{"compound": "Li3H3ICl2Br3", "space_group": "No. 8", "method": "PBEsol", "transverse speed of sound in a polycrystal [km/s]": 1.304, "elastic Debye temperature [K]": 152.2}